Calculated properties

Formula  Symmetry  Functional  Result
NdRhIn₅  #123  r2SCAN  ρλ product along the least favorable axis 26.4 ×10⁻¹⁶ Ω m²
ZrPd3Ge2  Pmc21  r2SCAN  ρλ product along the least favorable axis 25.9 ×10⁻¹⁶ Ω m²
YSnGe₂  #123  r2SCAN  ρλ product along the least favorable axis 10.5 ×10⁻¹⁶ Ω m²
Ag₃TcBr₂F₆  #12  r2SCAN  ρλ product along the least favorable axis 128 ×10⁻¹⁶ Ω m²; current spin polarization 99 %
Ti4InC2  R-3m  r2SCAN  ρλ product along the least favorable axis 37.1 ×10⁻¹⁶ Ω m²
Ba₈As₅S  #82  r2SCAN+rVV10  ρλ product along the least favorable axis 59.4 ×10⁻¹⁶ Ω m²
Ag₅Al₂  #71  r2SCAN  ρλ product along the least favorable axis 13.5 ×10⁻¹⁶ Ω m²
HfGe  #63  r2SCAN  ρλ product along the least favorable axis 27.0 ×10⁻¹⁶ Ω m²
YbCu₂Mo₃O₁₂  #11  r2SCAN+U  ρλ product along the least favorable axis 565 ×10⁻¹⁶ Ω m²; current spin polarization -100 %
La₂PdSi  #38  r2SCAN  ρλ product along the least favorable axis 74.0 ×10⁻¹⁶ Ω m²
HfZr₃Ag₂  #99  r2SCAN  ρλ product along the least favorable axis 19.9 ×10⁻¹⁶ Ω m²
Ce2PuN2Te2  C2/m  r2SCAN  ρλ product along the least favorable axis 184 ×10⁻¹⁶ Ω m²; current spin polarization 100 %
BaIrIn₅  #123  r2SCAN  ρλ product along the least favorable axis 27.6 ×10⁻¹⁶ Ω m²
GdY₂Cu₃In₃  #38  r2SCAN  ρλ product along the least favorable axis 50.4 ×10⁻¹⁶ Ω m²
V2Rh9Zn  P4/mmm  r2SCAN  ρλ product along the least favorable axis 13.9 ×10⁻¹⁶ Ω m²
KCu₂MnCl₆  #15  r2SCAN+U+rVV10  ρλ product along the least favorable axis 349 ×10⁻¹⁶ Ω m²; current spin polarization 100 %
CaPd₂P₂  #123  r2SCAN  ρλ product along the least favorable axis 18.4 ×10⁻¹⁶ Ω m²
CaIrGa  Pnma  r2SCAN  ρλ product along the least favorable axis 25.3 ×10⁻¹⁶ Ω m²
Ti₉ZnAl₂  #123  r2SCAN  ρλ product along the least favorable axis 20.6 ×10⁻¹⁶ Ω m²
ZrFeB₄  #65  r2SCAN  ρλ product along the least favorable axis 42.4 ×10⁻¹⁶ Ω m²
YAgZn  #12  r2SCAN  ρλ product along the least favorable axis 19.9 ×10⁻¹⁶ Ω m²
VFe₅Al₂  #139  r2SCAN  ρλ product along the least favorable axis 14.2 ×10⁻¹⁶ Ω m²; current spin polarization 48 %
ScZr₄As₅  #71  r2SCAN  ρλ product along the least favorable axis 18.6 ×10⁻¹⁶ Ω m²
Zr6Co5Ni  Immm  r2SCAN  ρλ product along the least favorable axis 17.7 ×10⁻¹⁶ Ω m²; current spin polarization 38 %
Cs2Rb3IrO6  C2/m  r2SCAN  ρλ product along the least favorable axis 166 ×10⁻¹⁶ Ω m²; current spin polarization 100 %
LaMg₂In  #123  r2SCAN  ρλ product along the least favorable axis 21.5 ×10⁻¹⁶ Ω m²
Ba2SrCaAu  P4/mmm  r2SCAN  ρλ product along the least favorable axis 40.9 ×10⁻¹⁶ Ω m²
Ti8IrSi2  C2/m  r2SCAN  ρλ product along the least favorable axis 26.8 ×10⁻¹⁶ Ω m²
La₃Mg₂Pd₃In  #38  r2SCAN  ρλ product along the least favorable axis 35.6 ×10⁻¹⁶ Ω m²
CaSc₂AlO  #123  r2SCAN  ρλ product along the least favorable axis 27.3 ×10⁻¹⁶ Ω m²
Ni₂Zn₃In  #191  r2SCAN  ρλ product along the least favorable axis 10.6 ×10⁻¹⁶ Ω m²
Ca6Pd3Cu  P21/m  r2SCAN  ρλ product along the least favorable axis 40.7 ×10⁻¹⁶ Ω m²